First-principles data

According to HSE06, intermetallic Ti2TaMo3 in Cmmm, orthorhombic has a softest optical mode frequency at q = 0 (negative if unstable) of 111.5 cm^-1.

At the HSE06 level, Rb2GaScO4 (rubidium gallium scandium oxide) in P2/m, monoclinic shows a softest optical mode frequency at q = 0 (negative if unstable) of 76.24 cm^-1.